Simulation summary

With r2SCAN+D3(BJ), we obtain for Mg2Zn3S5 (space group R3m) a mean clamped-ion dielectric constant of 4.697, an isotropically averaged refractive index n(λ → ∞) of 2.167 and a Δn (ne − no) of -0.028.
With PBEsol, we obtain for Ga2SSe2 (space group Cm) (remark: doubtful) a mean clamped-ion dielectric constant of 7.858 and an isotropically averaged refractive index n(λ → ∞) of 2.803.
Calculations on TiGe3N4O2 (space group P1) with r2SCAN+D3(BJ) yield a mean clamped-ion dielectric constant of 4.220 and an isotropically averaged refractive index n(λ → ∞) of 2.054.
With r2SCAN+D3(BJ)-ATM, we obtain for Ga4GeO4 (space group I-4) a mean clamped-ion dielectric constant of 5.574 and an isotropically averaged refractive index n(λ → ∞) of 2.361.
With AM05, we obtain for B2CO (space group I-42d) (under an applied pressure of 5 GPa) a mean clamped-ion dielectric constant of 5.106, an isotropically averaged refractive index n(λ → ∞) of 2.260 and a Δn (ne − no) of 0.016.
Calculations on Ga2AlP2As (space group Cm) with r2SCAN+D4 yield a mean clamped-ion dielectric constant of 9.163 and an isotropically averaged refractive index n(λ → ∞) of 3.027.
With AK13, we obtain for KScO2 (space group P6_3/mmc) a mean clamped-ion dielectric constant of 3.506, an isotropically averaged refractive index n(λ → ∞) of 1.873 and a Δn (ne − no) of -0.191.
With PBEsol, we obtain for K2SnCl2I4 (space group C2/m) (remark: doubtful) a mean clamped-ion dielectric constant of 4.253 and an isotropically averaged refractive index n(λ → ∞) of 2.062.